First-principles data

formula & symmetry & case & functional & remark & result \\
\hline
the reaction HI* → H* + I* on Ru(0001) precovered with 11.8 F per nm² & - & 1.02 nm² cell & harmonic transition-state theory on optB88-vdW//rev-vdW-DF2 & the same calculation in rev-vdW-DF2 missed its lab check on clean surfaces' barriers; any barrier to entering the layer is left out & decadic logarithm of the reactive sticking coefficient at 300 °C in the absence of blocking by the layer -2.6 \\
rutile (TiO₂) & - & Ga_Ti-Hᵢ associate, charge -1, spin 1/2, about C1 symmetry, nucleus: Ti with 6 O at 1.86 to 2.05 Å, 2.88 Å from the atom with the most spin & DD-PBE0 on HSE06 geometries & hardly checked against measurements for such a metal; much of the isotropic part may be the PAW potential's error; the orbital term is left out, and may be large & A_iso(⁴⁷Ti) 3.00 MHz \\
Lu₂Ni₂Al & #71 & (100) top surface, current in that plane and perpendicular to [010], single crystal with fully diffuse surfaces & r2SCAN + a Boltzmann size-effect model & not checked against measurements; its bulk resistivity comes from a calculation that missed its lab check & square-wire resistivity at 295 K and 5 nm linewidth 43.8 uOhm cm; square-wire resistivity at 295 K and 10 nm linewidth 32.7 uOhm cm; square-wire resistivity at 295 K and 20 nm linewidth 27.2 uOhm cm \\
the Σ5 (210)[001] symmetric tilt grain boundary in CsCl-type NiAl & - & pulled along its normal at 0 K with the lateral lattice held, 88-site bicrystal 5.7 Å across at its narrowest with boundaries 14 Å apart, 450 eV cutoff & RPBE & not checked against measurements; usually a few % past an instability & maximum normal stress in a first-principles tensile test 16.4 GPa \\
amorphous Al2O3 on amorphous InGaZn4O7 & - & O vacancy (charge 0; 0.1 Å into the amorphous Al2O3 from the interface; nearest its centre are Zn at 1.2 Å, Al at 1.9 Å and Al at 2.3 Å) in a stack & PBEsol on HSE06 geometries & atoms' shifts narrowly missed their lab check; one small model of the interface; includes a wider rearrangement of the stack & change in O 1s binding energy on introducing the defect (initial-state model, single atom, lower in value of 2 kinds of site 3.2 Å from the defect centre) -0.13 eV; initial-state O 1s core-level shift (CLS) in binding energy due to the defect for a single atom at 3.2 Å from its centre (higher in value of 2 inequivalent sites there) 0.31 eV; initial-state Zn 2p XPS shift produced by the defect at a single atomic site 3.3 Å from its center 0.15 eV; initial-state O 1s XPS shift produced by the defect at a single atomic site 3.5 Å from its center -0.83 eV; initial-state O 1s XPS shift produced by the defect at a single atomic site 3.6 Å from its center 0.00 eV \\
a-In–Ga–Zn–O with cation ratio In:Ga:Zn = 5:1:3 & - & Zn atom (bonded to 5 O; to 4 O without the defect; 3.79 Å from the defect) at an O vacancy holding one H (charge -1; as H on metal; the missing O was bonded to 2 In and 2 Zn; nearest metals In at 1.7 Å, In at 2.0 Å, Zn at 2.3 Å, Zn at 2.9 Å and Ga at 3.6 Å) & HSE06 on r2SCAN geometries & such values missed their lab check; a learned potential made the glass; it may ionize in a larger cell; metals trap two of the electrons, and in HSE06 such forms are almost never as stable as charge +1 & C_Q (e²qQ/h) of ⁶⁷Zn -17.4 MHz \\
Si-Si bond cleavage in SiH₂F-SiH₃ (a cluster model of silicon) by NH₂O⁻ in aqueous solution & - & 3 further explicit waters, etchant at 1 mol/L, associative path & PBE0-D3(BJ)/SMD//B3LYP-D4 & this method missed its lab check; the change with temperature is unreliable; rough, as its top isn't a saddle & common logarithm of the transition-state theory (TST) rate per bond per second in 1 molar etchant at 80 °C 2.1 \\
O dangling bond (one Hf back-bond) near the a-HfO₂/1L-MoS₂ interface & - & 1.4 Å into the amorphous HfO2 from interface 1, total charge 0, reaction: O-H + H′2 → O-H′ + HH′ & HISS + transition-state theory with a kT/h prefactor & one path at one site in one model; more than one step, with one saddle converged; not checked against measurements & log10 of the forward rate constant (s⁻¹) from the ZPE-corrected barrier at 125 °C -2.4; log10 of the forward rate constant (s⁻¹) from the ZPE-corrected barrier at 400 °C 4.1; log10(k_reverse [s⁻¹]) at 125 °C, incl. ZPE -2.4; log10(k_reverse [s⁻¹]) at 400 °C, incl. ZPE 4.1 \\